DFT results

GGA-PBEsol predicts that Nb2Te2Se in C2/m has a computed band gap of 0.00 eV. GGA-PBEsol predicts that NiAs-type AuSn has an elastic constant C33 of 165.2 GPa, an elastic constant C44 of 27.98 GPa, a Poisson's ratio (Hill average) of 0.381, a longitudinal speed of sound in a polycrystal of 3.230 km/s, a transverse speed of sound in a polycrystal of 1.416 km/s and an elastic Debye temperature of 168.4 K. When AuSn (P63/mmc) is measured, the Poisson's ratio is 0.3 (δ, bulk specimen, resonance). HISS gives ordered Ta0.5Nb0.5S2 in R3m (m/n superlattice, m = 2, n = 2) a computed band gap of 0.00 eV. GGA-PBEsol gives LaLuO3 in P2/m (1 + 1 superlattice) a bulk modulus of 133 GPa. LAK gives SrMg2InO in P4/mmm (remark: doubtful: it includes the strain energy of another functional's geometry) a formation energy of -1.03 eV/atom. r²SCAN+D3(BJ) gives copper(I) dicyanamide in Cmcm a mean electron effective mass of 0.37 m_e. HSE predicts that CaCuAuSn2 in P2/c (m/n superlattice, m = 2, n = 2) has a computed band gap of 0.00 eV. GGA-PBEsol gives Mn4Fe2Pb3Ge3 in Pmma (2 + 2 superlattice) a density of states within about 0.4 eV of the Fermi level of 0.623 states/eV per atom, a spin polarisation near the Fermi level of -19.04 % and a largest spin moment on one atom of 2.270 μB. optB88-vdW gives K6OS2 in P-3m1 (remark: doubtful) a hole mass (harmonic mean over directions) of 1.674 m_e. HSE12s gives NpAlGa in P6/mmm (2 + 2 superlattice) a computed band gap of 0.00 eV. GGA-PBEsol gives CrHfN2 in I41/amd a density of states within about 0.4 eV of the Fermi level of 0.324 states/eV per atom, a spin polarisation near the Fermi level of -3.62 %, a largest spin moment on one atom of 2.508 μB, a magnetocrystalline anisotropy (positive for an easy axis) of -0.022 meV/atom, a magnetocrystalline anisotropy per volume (positive for an easy axis) of -0.354 MJ/m³ and an orbital moment of the most magnetic element of -0.016 μB. r²SCAN+D3(BJ) gives NbWS4 in R-3m (m/n superlattice, m = 2, n = 2) a density of states within about 0.4 eV of the Fermi level of 0.438 states/eV per atom.